Computed values

compound & case & method & remark & C_Q(⁶⁷Zn) [MHz] & η$_Q$ \\
\hline
amorphous Ga-Zn oxide (Ga:Zn = 1:2) & Zn atom (bonded to 4 O; to 5 O without the defect; 2.16 Å from the defect) at an O vacancy (charge 0; the missing O was bonded to 1 Ga and 3 Zn; nearest metals Zn at 1.5 Å, Ga at 1.7 Å, Zn at 2.2 Å, Zn at 2.2 Å and Zn at 3.3 Å) & r2SCAN & such values missed their lab check; a learned potential made the glass & 24.3 & 0.22 \\